formula	space group	case	theory	remark	result
clean Si(111)-2×2 with adatoms	-	band of the scissor of BH2 bonded to Si (one mode per cell) at the reacting site after the step BH3(g) → BH2* + H* (at an adatom and the nearest rest atom (bare Si and bare Si)), cell area 1.5 nm²	PBEsol	the product may have lower forms	harmonic wavenumber 1032 cm-1
α-quartz SiO2	P3221	B on Si's site next to F on O's site, charge 0, C1 symmetry, local vibrational mode: the highest of 5, mainly a stretch of O-B	r2SCAN	its lab check passed, but had no case like this	harmonic wavenumber 1352 cm-1; harmonic wavenumber (¹⁰B in place of ¹¹B at the defect's B) 1388 cm-1; harmonic wavenumber (¹⁸O in place of ¹⁶O at an O 1.37 Å from the defect's B) 1339 cm-1